First-principles data

When Sc3RhGaAl2SnGe (Pm) is calculated with r2SCAN meta-GGA, the avg. distance from Ge to its 9 NNs is 2.790 angstrom and the avg. distance from Sn to its 9 NNs is 2.886 angstrom.
We ran r2SCAN meta-GGA on orthorhombic Sc4SnGeN (Cmcm) and found that its avg. distance from Ge to its 9 NNs is 2.997 angstrom.